Crystal & Symmetry & System & Method & Result \\
\hline
AgCu2O2(SO4)2 & C2/m & (001) surface, ending in half a plane of AgO2 over S & r2SCAN & surface formation energy 0.3 J m-2 \\
InP (indium(III) phosphide) & - & O at the P position next to Se at the P position (O$_\text{P}$–Se$_\text{P}$) & HSE06 & metastable (+1/+2) thermodynamic transition level above the valence band edge 0.94 eV; metastable (+1/+2) thermodynamic transition level below the conduction band edge 0.41 eV \\